Calculated properties

| formula | symmetry | theory | result |
|---|---|---|---|
| CsFeBP2O8(OH) | #14 | r2SCAN+U | magnitude of CQ(B) 0.197 MHz; frequency of the uppermost B NQR line 0.103 MHz |
| sodium manganese indium selenide (Na2MnInSe4) | #10 | DFT (r2SCAN) | magnitude of CQ(In) 31.1 MHz; frequency of the uppermost In NQR line 5.17 MHz |
| rubidium calcium indium bromide (Rb2CaInBr5) | #36 | r2SCAN+rVV10 | magnitude of CQ(In) 127 MHz; frequency of the uppermost In NQR line 21.2 MHz |
| intermetallic LaMgBi2 | #123 | r2SCAN+rVV10 | magnitude of CQ(Mg) 2.34 MHz; frequency of the uppermost Mg NQR line 0.703 MHz; bismuth electric field gradient (Vzz) 67.9 ×10²¹ V/m²; Bi quadrupolar asymmetry parameter ηQ 0.17; magnitude of CQ(Bi) 693 MHz; frequency of the uppermost Bi NQR line 115 MHz |
| lithium manganese fluoride (Li2MnF5) | #15 | r2SCAN+U | magnitude of CQ(Mn) 46.3 MHz; frequency of the uppermost Mn NQR line 13.8 MHz |
| intermetallic TiNbNi2 | #123 | DFT (r2SCAN) | magnitude of CQ(Nb) 7.60 MHz; frequency of the uppermost Nb NQR line 1.27 MHz; nickel electric field gradient (Vzz) -1.95 ×10²¹ V/m²; Ni quadrupolar asymmetry parameter ηQ 0.00; magnitude of CQ(Ni) 7.64 MHz; frequency of the uppermost Ni NQR line 3.82 MHz |
| BiInNbO6 | P42nm | DFT (r2SCAN) | magnitude of CQ(In) 132 MHz; frequency of the uppermost In NQR line 21.9 MHz; niobium electric field gradient (Vzz) -5.97 ×10²¹ V/m²; Nb quadrupolar asymmetry parameter ηQ 0.95; magnitude of CQ(Nb) 46.2 MHz; frequency of the uppermost Nb NQR line 7.10 MHz |
| NaCo3(HAsO4)2(AsO4) | #15 | r2SCAN+U | magnitude of CQ(H) 0.072 MHz; frequency of the uppermost H NQR line 0.063 MHz |